| compound | space group | method | modulus of rigidity (G) [GPa] | Young's modulus E [GPa] |
|---|---|---|---|---|
| MgPt2 | Fd-3m | r2SCAN | 57 | 154 |
| As$_{3}$Ba$_{2}$SbTh$_{2}$ | #166 | r2SCAN+rVV10 | 35 | 88 |
| LiAlSnSiN4 | I-4 | r2SCAN | 102 | 254 |
| KLi$_{2}$O$_{2}$Rb | #129 | r2SCAN+rVV10 | 26 | 64 |